| Crystal | Symmetry | System | Theory | Remark | Result |
|---|---|---|---|---|---|
| one Ni adatom on the H-saturated 4H-SiC(0001) surface, a single H on each topmost Si atom | - | - | PBEsol | the same calculation in r2SCAN+rVV10 missed its lab check on metal adatoms | E_ads (vs. isolated atom, negative = bound) -3.981 eV |
| a-InGaO (In:Ga = 2:1) | - | H on metal at an O vacancy holding two H (charge 0) | r²SCAN | such values missed their lab check, which had only other elements; a learned potential made the glass; some sites aren't minima in HSE06; some sites include a lasting rearrangement of the glass | avg. absolute ²H QCC (C_Q, 16 sites) 0.059 MHz; unsigned quadrupolar coupling C_Q of the ²H nucleus, lowest value among 16 sites 0.030 MHz; max. absolute ²H QCC (C_Q, 16 sites) 0.089 MHz; 1σ scatter of absolute ²H C_Q values over 16 sites 0.019 MHz; mean magnitude of the nuclear quadrupole coupling constant C_Q of ²H over the 5 sites bonded to 2 In 0.042 MHz; ²H NQCC magnitude abs(C_Q), averaged over the 8 sites where it is bonded to 1 In and 1 Ga 0.070 MHz |
| the reaction Ru(acac)2(CO)2(g) → Ru(s) + 3 C2H4(g) + 6 CO(g) + H2(g) | - | acac: acetylacetonate | ωB97M(2) with measured sublimation enthalpies | the same calculation in ωB97M-V missed its lab check | ΔH_298K for the reaction 6.58 eV |
| amorphous In-Zn oxide (In:Zn = 2:1) | - | In atom (bonded to 5 O; 3.64 Å from the defect) at interstitial H (charge +1; as a hydroxyl; nearest metals Zn at 2.3 Å, In at 2.6 Å, In at 2.7 Å, In at 2.8 Å and In at 3.0 Å) | r²SCAN | not checked against measurements; a learned potential made the glass; without the cell's charged background, about 0.2 eV higher per unit of positive charge; with the core hole its sign may differ | initial-state contribution to the In 1s binding energy shift from the average over In atoms in the defect-free film 0.29 eV; initial-state contribution to the In 1s binding energy shift, referenced to the same atom with no defect present 0.28 eV |
| amorphous In-Ga-Zn-O (In:Ga:Zn = 3:1:2) | - | O atom (bonded to 4 In; 3.64 Å from the defect) at an O vacancy holding two H (charge +2; as one H on metal and a hydroxyl; the missing O was bonded to 1 In and 2 Zn; nearest metals Zn at 1.9 Å, Zn at 2.0 Å, In at 2.1 Å, In at 3.3 Å and Ga at 3.4 Å) | r²SCAN | such values missed their lab check; a learned potential made the glass | electric quadrupole coupling constant C_Q of the O-17 nucleus 2.94 MHz; electric-field-gradient (EFG) asymmetry η 0.83 |
| a-InGaO (In:Ga = 1:1) | - | O atom (of a hydroxyl; neighbours Ga at 1.90 Å (which has 5 O), In at 2.08 Å (5 O); H at 0.966 Å; 0.97 Å from the defect) at interstitial H (charge +1; as a hydroxyl; nearest metals In at 2.5 Å, Ga at 2.5 Å, Ga at 2.7 Å, Ga at 3.1 Å and Ga at 3.1 Å) | r2SCAN with a full core hole | such values missed their lab check; a learned potential made the glass; includes a lasting rearrangement of the glass | E_onset(with defect) − E_onset(without defect) for the same atom's O K-edge absorption 1.78 eV; O K-edge absorption centroid shift relative to the same atom without the defect 0.93 eV |
| HfZrO4 (HZO) | Pc | nearest-neighbor Sc(Hf)–Sr(Hf) pair, polar orthorhombic phase, Hf and Zr in alternate (001) planes, charge 0, spin 1/2, about C1 symmetry, nucleus: O with 1 O at 2.08 Å, 1 Hf at 2.10 Å, 1 Zr at 2.12 Å and 1 Sr at 2.32 Å, with the most spin | r2SCAN on HSE06 geometries | a lower, rearranged state exists; in a test radical the isotropic part was over 25% off the all-electron value | isotropic hyperfine interaction with the oxygen-17 nucleus -87.5 MHz; electron–nuclear dipolar coupling constant T for ¹⁷O (A∥ = A_iso + 2T) -92.4 MHz |
| indium interstitial close to the amorphous HfO2/amorphous In3GaZn2O8 interface | - | 1.0 Å into the amorphous HfO2 from interface 1, bonded to 4 O at charge +3, bonded to 1 In + 3 O at charge +1, Fermi level at the VBM of amorphous In3GaZn2O8, against tetragonal In | HSE06 | one site in one model; includes a wider rearrangement of the stack; a hybrid's energy for a metal is a doubtful reference; not checked against measurements | defect formation energy in charge state +1 -1.95 eV |
| reaction Ti(N(CH3)2)2Cl2* → Ti(N(CH3)2)Cl2* + N(CH3)2* on Al-terminated γ-TiAl(110) precovered with 17.5 Al per nm² | - | periodic surface cell of 1.37 square nanometres | r2SCAN+rVV10//rev-vdW-DF2 | the same calculation in rev-vdW-DF2 missed its lab check on clean surfaces' barriers; the energy of spin polarization is rev-vdW-DF2's; the slab's lower magnetic state isn't used | reaction barrier measured from the adsorbed reactant 0.49 eV; Ea,app (from the gas-phase reactant) -1.37 eV; ΔETS relative to the clean surface (gas-phase reference for both) 0.38 eV |
| tetragonal Hf0.5Zr0.5O2 (P42/nmc) whose cation sites are 6.25% Gd and 3.12% Ti and whose O sites are 1.56% vacant for charge compensation | - | zero external stress, random alloy modelled by one Zr15Hf14Gd2TiO63 SQS | r²SCAN | the same calculation in r2SCAN+rVV10 missed its lab check | one third of the trace of the static dielectric tensor at fixed strain 47.0; lowest principal static dielectric constant at constant strain 21.4; intermediate principal value of the clamped static dielectric tensor 54.5; largest principal low-frequency dielectric constant, clamped (fixed strain) 64.9 |
| perovskite-type BaTiO3 in which lead replaces 2 of the barium atoms in 8 formula units | - | single quasirandom atomic arrangement, relaxed to σij = 0 | r2SCAN+rVV10 | not checked against measurements | total energy relative to the perovskite end members (0.75 BaTiO3 + 0.25 PbTiO3) 16.0 meV per formula unit |
| a-InGaZnO4 (6.9 OH/nm²) | - | band of the Hf-Cl stretch of Cl bonded to Hf (the lower in wavenumber of 2 such; one mode per cell) at the reacting site before the step O-H* + O-HfCl3* → (O)2HfCl2* + HCl (earlier: HfCl4 binds at O-H and loses Cl as HCl), slab model with a cell area of 1.2 nm² | rev-vdW-DF2 | one small patch, and a learned potential made the glass | mean internuclear distance r of the bonds taking part in the stretch 2.420 Å |